First-principles data

Formula & Case & Theory & Remark & Quadrupole coupling C_Q of ¹⁷O [MHz] \\
\hline
amorphous indium zinc oxide with an atomic In:Zn ratio of 2:1 & O atom (bonded to 1 In and 3 Zn at 1.94 to 2.23 Å), pristine, quenched model 6 & HSE06 on r²SCAN geometries & such values missed their lab check; a learned potential made the glass & -2.27 \\